clean CoSi₂(111) (Si-Co-Si trilayer at the surface) after uptake of 0.9 O/nm², reaction 1/2 O2(g) → O(surface), 1.10 nm² surface cell; r²SCAN+rVV10 (remark: not checked against measurements); mean differential reaction energy over the range from zero to this coverage: -2.71 eV
the gas-phase ligand exchange Mo(N(CH3)2)4 + AlH3 → MoH(N(CH3)2)3 + AlH2(N(CH3)2); PBE0-D3(BJ)//ωB97X-D3(BJ) (remark: not checked against measurements); molar reaction enthalpy ΔrH at T = 298 K: -22.3 kJ/mol
bare Pt(111), reaction F* + H* → HF (ligand's removal by adsorbed hydrogen; following HF → F* + H*), 1.07 nm² cell; transition-state theory on r²SCAN+rVV10 (remark: not checked against measurements; its electronic state is in doubt); common logarithm of the reaction rate constant over the barrier (s⁻¹) at T = 100 °C: 7.9; common logarithm of the reaction rate constant over the barrier (s⁻¹) at T = 200 °C: 8.9; common logarithm of the reaction rate constant over the barrier (s⁻¹) at T = 300 °C: 9.5; common logarithm of the reaction rate constant over the barrier (s⁻¹) at T = 400 °C: 10.0
diamond-cubic Ge (space group Fd-3m), Y on Ge's site, at the measured lattice, charge 0, spin 1/2, about C3v symmetry, nucleus: Ge with 4 Ge at 2.43 to 2.61 Å and 1 Y at 2.92 Å, 5.68 Å from the atom with the most spin, mean of 3 alike; PBEsol on HSE06 geometries (remark: this charge is never the stable one; probably depends on the cell's size; sensitive to the k-mesh; the isotropic part lacks core polarization); isotropic ⁷³Ge hyperfine constant: -5.28 MHz; anisotropic ⁷³Ge hyperfine coupling constant b (A∥ = a + 2b): -1.42 MHz
a parallel bilayer of Bi2Se3 in AbCaB AbCaB stacking, sites lettered from the bottom, anions in capitals; rev-vdW-DF2 (remark: not checked against measurements); interlayer shear phonon frequency with the layers treated as rigid: 8.7 cm^-1; rigid-layer compressional mode frequency: 19.4 cm^-1
β-Ga₂O₃ (space group C2/m), Zn_Ga-V_O associate, charge 0, spin 1/2, on the O site with 3 Ga at a mean 1.91 Å and the Ga site with 6 O at a mean 2.00 Å, about C1 symmetry, nucleus: Ga with 5 O at 1.91 to 1.98 Å, 3.51 Å from the atom with the most spin; PBEsol on HSE06 geometries (remark: this charge is never the stable one; the isotropic part lacks core polarization); ⁶⁹Ga isotropic hyperfine coupling: 129 MHz; ⁶⁹Ga anisotropic hyperfine parameter b (A∥ = a + 2b): 6.17 MHz
ordered Hf₀.₅Zr₀.₅O₂ (space group Pc), Ti_Hf-Hᵢ associate, polar orthorhombic phase, Hf and Zr in alternate (001) planes, charge 0, spin 1/2, about C1 symmetry, nucleus: Zr with 7 O at 2.04 to 2.26 Å, 3.33 Å from the atom with the most spin; DD-PBE0 on HSE06 geometries (remark: not checked against measurements); quadrupole interaction constant eQV_zz/h for zirconium-91: 16.3 MHz
amorphous In-Zn oxide (In:Zn = 2:1), O atom (bonded to 3 In and 1 Zn at 2.07 to 2.16 Å), defect-free, quenched sample 5; LAK on r²SCAN geometries (remark: such values missed their lab check; a learned potential made the glass); oxygen-17 quadrupolar coupling C_Q: -2.03 MHz
amorphous Ga-Zn-O with Ga:Zn = 1:2, O atom (bonded to 1 Ga and 3 Zn; 3.18 Å from the defect) at an O vacancy (charge 0; the missing O was bonded to 1 Ga and 2 Zn; nearest metals Ga at 1.5 Å, Zn at 1.5 Å, Zn at 2.1 Å, Ga at 3.2 Å and Zn at 3.4 Å); HSE06 on r²SCAN geometries (remark: such values missed their lab check; a learned potential made the glass); oxygen-17 quadrupolar coupling C_Q: -3.74 MHz
4H-CSi, Al_Si-F_C associate, 4H polytype, 0 charge state, at the C site with 4 Si neighbors at 1.89 Å and the Si site with 4 C neighbors at 1.89–1.90 Å; DFT-r2SCAN (remark: such values missed their lab check); ΔEB(C 1s) relative to the perfect crystal (initial state, mean of 2 atoms 3.2 Å from the defect centre): 0.39 eV; ΔEB(Si 2p) relative to the perfect crystal (initial state, mean of 2 atoms 3.6 Å from the defect centre): -0.15 eV; Si 2p XPS binding energy shift from the pristine host (initial-state approximation, one atom 3.8 Å away from the defect center): -0.07 eV; C 1s XPS binding energy shift from the pristine host (initial-state approximation, one atom 3.9 Å away from the defect center): 0.46 eV; Si 2p XPS binding energy shift from the pristine host (initial-state approximation, one atom 5.4 Å away from the defect center): 0.25 eV
Ga3AlP4 (space group P-43m), interstitial Ti, an ordered alloy, in the growth that favours it most, with chemical potentials relative to the elements of -1.6 eV for Ti; r²SCAN with HSE06 band edges (remark: a lower state may be missing; the defect may not keep this charge in a larger cell; not checked against measurements); ΔEf(q = -2) with the Fermi energy at the VBM: 9.14 eV
La-for-Ta substitution in amorphous TaC, average over sites; DFT-r2SCAN (remark: a learned potential made the glass); La Bader charge: 1.39 e; Bader atomic volume of La: 17.9 Å³; local magnetic moment of La: 0 μB; dNN of La: 2.44 Å